Computed values

With DFT (PBEsol), we obtain for the Ru3OsSi4 (100) surface (Im-3m) a surface energy γ of 2.24 J/m2.

Calculations on the Tm2SnS5 (010) surface (Imm2) with r2SCAN meta-GGA yield a surface energy γ of 0.12 J/m2.

Calculations on the Au2Zn3 (110) surface (Cmcm) with r²SCAN+rVV10 yield a surface energy γ of 1.10 J/m2.

Calculations on the Ba2BiCdO6 (110) surface (Fm-3m) with r2SCAN meta-GGA yield a surface energy γ of 0.70 J/m2.

Calculations on the HfZr2N4 (001) surface (C2/m) with r2SCAN meta-GGA (remark: may be polar) yield a surface energy γ of 1.77 J/m2.

Calculations on the Hg2Cd (001) surface (Pnnm) with r2SCAN meta-GGA yield a surface energy γ of 0.39 J/m2.

Calculations on the ZrGeSi (010) surface (Cmcm) with r2SCAN meta-GGA yield a surface energy γ of 1.79 J/m2.

Calculations on the Ti3Nb2C3N2 (01-13) surface (P-3m1) with r2SCAN meta-GGA yield a surface energy γ of 1.96 J/m2.

With r2SCAN meta-GGA, we obtain for the RuBe3 (221) surface (Pmma) a surface energy γ of 2.73 J/m2.

Calculations on the GaSnAsO6 (2-1-12) surface (P312) with r2SCAN meta-GGA yield a surface energy γ of 1.43 J/m2.

Calculations on the ZnHf2Zr3Ta2O16 (1-10) surface (P1) with r2SCAN meta-GGA yield a surface energy γ of 1.44 J/m2.

With r2SCAN meta-GGA, we obtain for the (001) surface of HgZnGeS4 (I-4) a surface energy γ of 0.41 J/m2.